formula	space group	method	E_f [eV/atom]	experiment
MgNb2N4	P41212	DFT (r2SCAN)	-1.12	-
Cs2Co2O5	Cmc21	r2SCAN+U	-1.23	-
monoclinic BiBrCl2	P2_1/c, monoclinic	r2SCAN+D4	-1.07	-
tetragonal Li4SiO4	P-42_1c, tetragonal	hybrid DFT (HSE06)	-2.40	Li4SiO4 (P21/m): formation enthalpy = -543.2 kcal/mol, or -2.617 eV/atom (single crystal, 298 K)
LuTaCS	R3m	DFT (PBE)	-1.06	-
cubic Li3ScBi2	Pn-3m, cubic	r2SCAN+rVV10	-0.64	-
monoclinic CaTaF7	P2_1/m, monoclinic	hybrid DFT (HSE06)	-3.64	-
orthorhombic BaLaCuTe3	Cmcm, orthorhombic	HSEsol	-1.54	-